Q: What does PET-MAD (a learned potential) give for a Σ11(113) grain boundary in Cu with O for its roomy atom, in a 2-fold cell?
A: The GB segregation energy E_seg per defect is -0.17 eV, the grain boundary energy (GBE) is 0.218 J/m2 and the volume expansion per unit boundary area is 0.866 Å.

Q: What does PET-MAD (a learned potential) give for the Si⁰–Si²⁺–O diffusion pathway for lithium at the interface between (001) silicon and SiO2 (model A, entry 12: Si–Si = 2.33 Å, Si–O–Si = 138°) subjected to +4.0% strain?
A: The net energy change on hopping is 0.523 eV and the E_mig is 0.727 eV.

Task: estimate the r2SCAN (VASP, on a learned potential's structure, spin orbit: False) result for the Sb migration step via Si(+1)–O–Ge (Ge occupying the Si(+4) position) at crossing 34 (164° Si–O–Si angle) of the +0.7%-strained model A Si(110)–SiO2 boundary.
Answer: ΔEf referenced to the same atom in the Si crystal 2.54 eV and net energy change on hopping -0.635 eV

Q: What does r2SCAN (our DFT code, relaxing) give for a (11-22) grain boundary in Ru with S for its tight atom?
A: The GB segregation energy E_seg per defect is -0.347 eV, the volume expansion per unit boundary area is 0.814 Å and the specific resistance is 0.8666 fΩ m².